First-principles data

crystal & case & theory & remark & estimated outward kinetic energy of the ejected H atom after a recoil of 3.699 eV [eV] & estimated outward kinetic energy of the ejected H atom after a recoil of 5.208 eV [eV] \\
\hline
H/Si(100)-(2×1) (1 H per dimer atom) + HF (1.7 nm⁻²) & recoil ejection of H from the surface, outermost H atom with 1 H-Si bond to the surface, recoil along the outward surface normal, 1.18 nm² cell, 0 K & r2SCAN molecular dynamics & not checked against measurements & 0.09 & 1.65 \\